* InGaZnO$_4$ (amorphous, quench rate = 3 K/ps), O vacancy (charge +1; the missing O was bonded to 2 In and 1 Zn; nearest metals Zn at 1.9 Å, In at 2.0 Å, In at 2.0 Å, Ga at 3.3 Å and Zn at 3.6 Å): r²SCAN (remark: not checked against measurements; a learned potential made the glass; this form is never the stable one in HSE06) standard deviation σ of the entire In, Ga and H hyperfine pattern in ESR 198.7 mT, standard deviation of the complete electron paramagnetic resonance line shape from hyperfine coupling to all indium, gallium and hydrogen nuclei but the single largest contributor 135.4 mT, spin participation number divided by the number of atoms in the cell (N ≈ 170) 0.081
* a-InGaZnO (In:Ga:Zn = 2:1:1), O vacancy (charge +1; the missing O was bonded to 1 Ga and 2 Zn; nearest metals Ga at 1.8 Å, Zn at 2.0 Å, Zn at 2.8 Å, Zn at 3.0 Å and Zn at 3.3 Å): HSE06 on r²SCAN geometries (remark: not checked against measurements; a learned potential made the glass; this form is never the stable one in HSE06) standard deviation σ of the entire In, Ga and H hyperfine pattern in ESR 92.5 mT, standard deviation of the complete electron paramagnetic resonance line shape from hyperfine coupling to all indium, gallium and hydrogen nuclei but the single largest contributor 8.8 mT, spin participation number divided by the number of atoms in the cell (N ≈ 170) 0.028
* amorphous In-Zn oxide (In:Zn = 1:2), O vacancy holding two H (charge +1; as two H on metals; the missing O was bonded to 2 In and 2 Zn; nearest metals Zn at 1.9 Å, In at 2.1 Å, In at 2.3 Å, Zn at 3.0 Å and Zn at 3.4 Å): HSE06 on r²SCAN geometries (remark: not checked against measurements; a learned potential made the glass; this form is never the stable one in HSE06) standard deviation σ of the entire In, Ga and H hyperfine pattern in ESR 17.3 mT, standard deviation of the complete electron paramagnetic resonance line shape from hyperfine coupling to all indium, gallium and hydrogen nuclei but the single largest contributor 7.3 mT, spin participation number divided by the number of atoms in the cell (N ≈ 160) 0.045
* amorphous In-Ga-Zn oxide (In:Ga:Zn = 5:1:6), O vacancy (charge +1; the missing O was bonded to 2 In and 2 Zn; nearest metals Zn at 2.0 Å, In at 2.0 Å, In at 2.1 Å, Zn at 2.2 Å and Zn at 3.1 Å): r²SCAN (remark: not checked against measurements; a learned potential made the glass; it may ionize in a larger cell; this form is never the stable one in HSE06) standard deviation σ of the entire In, Ga and H hyperfine pattern in ESR 139.2 mT, standard deviation of the complete electron paramagnetic resonance line shape from hyperfine coupling to all indium, gallium and hydrogen nuclei but the single largest contributor 34.5 mT, spin participation number divided by the number of atoms in the cell (N ≈ 160) 0.085